DFT results

According to r2SCAN, Cu substituting for Au in Au2In3Sb (P-4m2) (1 in 8) has a substitution energy E_sub of 0.5 eV.

At the PET-OMat-S (machine-learned potential) level, a Zn atom occupying a Pd lattice site (8-fold site) in BaPd5 (P6/mmm, hexagonal) (substituted fraction x = 1/30) shows a substitution energy E_sub of -1.0 eV.

According to PBEsol, a Pb atom occupying an Al lattice site in BaPd2Al (R-3m, rhombohedral) (substituted fraction x = 1/8) has a substitution energy E_sub of 1.0 eV.

According to r2SCAN, a Pt atom occupying a Rh lattice site in Zr4RhCu3 (R-3m, rhombohedral) (substituted fraction x = 1/4) has a substitution energy E_sub of -0.5 eV.

At the HSE06 level, Sb substituting for Ta in TaRe3S4Te4 (R3m) (1 in 4) shows a substitution energy E_sub of 3.3 eV.

According to r2SCAN+rVV10, an As atom occupying a Si lattice site in FeAl3Si2 (Pbcn, orthorhombic) (substituted fraction x = 1/8) has a substitution energy E_sub of 0.0 eV.

At the r2SCAN level, As substituting for Se in Pb2SeTe (R3m) (1 in 7) (remark: doubtful) shows a substitution energy E_sub of 1.8 eV.

At the r2SCAN+SOC level, a Se atom occupying a Te lattice site (site 1 of 3) in Cd2Hg2STe3 (Pmm2, orthorhombic) (substituted fraction x = 1/12) (remark: doubtful: it includes the strain energy of another functional's geometry) shows a substitution energy E_sub of -0.2 eV.

According to HSE06, Ta substituting for Nb in NbMo5 (C2/m) (1 in 6) has a substitution energy E_sub of -0.2 eV.

According to r2SCAN, Au substituting for Pd (site 1 of 2) in D022 NbPd3 (I4/mmm) (1 in 27) has a substitution energy E_sub of 0.4 eV.

At the MACE-MPA-0 (machine-learned potential) level, an In atom occupying a Sn lattice site (site 1 of 3) in Sn3Ge13 (Cm, monoclinic) (substituted fraction x = 1/6) shows a substitution energy E_sub of 0.3 eV.

According to HSE06, a Ga atom occupying a Si lattice site in BeHfSi (P63/mmc, hexagonal) (substituted fraction x = 1/24) (remark: doubtful) has a substitution energy E_sub of 0.6 eV.

According to LDA, a Ge atom occupying a Sn lattice site (site 1 of 2) in Ni8AgCu4Sn3 (Pmmm, orthorhombic) (substituted fraction x = 1/6) (remark: doubtful: it includes the strain energy of another functional's geometry) has a substitution energy E_sub of -0.5 eV.

According to r2SCAN, a Pt atom occupying a Ga lattice site in wolframite-type GaTaO4 (P2/c, monoclinic) (substituted fraction x = 1/4) has a substitution energy E_sub of 5.2 eV.

At the PBEsol level, a Ga atom occupying an Al lattice site in Co2NiAl (P4/mmm, tetragonal) (substituted fraction x = 1/8) shows a substitution energy E_sub of 0.5 eV.

At the HSE06 level, a Mn atom occupying an Ag lattice site in stannite Ag2ZnSnS4 (substituted fraction x = 1/8) (remark: doubtful: it includes the strain energy of another functional's geometry) shows a substitution energy E_sub of -0.6 eV.

According to rev-vdW-DF2, a Mo atom occupying a Sc lattice site in rock-salt ScSe (Fm-3m, cubic) (substituted fraction x = 1/16) (remark: doubtful: it includes the strain energy of another functional's geometry) has a substitution energy E_sub of 3.8 eV.

According to TPSS, a Co atom occupying an Au lattice site in NbAu2 (P6/mmm, hexagonal) (substituted fraction x = 1/18) (remark: doubtful: it includes the strain energy of another functional's geometry) has a substitution energy E_sub of 0.3 eV.

At the SCAN+rVV10 level, Ge substituting for Te in TlSe-type InGaTe2 (I4/mcm) (1 in 16) (remark: doubtful: it includes the strain energy of another functional's geometry) shows a substitution energy E_sub of 1.7 eV.

At the optPBE-vdW level, a Ge atom occupying a P lattice site (site 4 of 5) in In5GaP5As (P3m1, trigonal) (substituted fraction x = 1/20) (remark: doubtful: it includes the strain energy of another functional's geometry) shows a substitution energy E_sub of 1.3 eV.

At the PET-MAD-S 1.6+D3(BJ) (machine-learned potential) level, a Zn atom occupying an In lattice site (site 1 of 6) in In6AlP6As (R3m, rhombohedral) (substituted fraction x = 1/18) shows a substitution energy E_sub of 0.4 eV.

At the r2SCAN level, Au substituting for Cu (site 2 of 4) in MnCu6Ga (Amm2) (1 in 24) shows a substitution energy E_sub of -0.1 eV.

According to HSE06, As substituting for Pd (11-fold site) in Pd2Ge (P31m) (1 in 18) has a substitution energy E_sub of 2.1 eV.

According to OFR2, a Cd atom occupying a Zn lattice site in Mg5Zn (Pmmm, orthorhombic) (substituted fraction x = 1/12) (remark: doubtful: it includes the strain energy of another functional's geometry) has a substitution energy E_sub of 0.0 eV.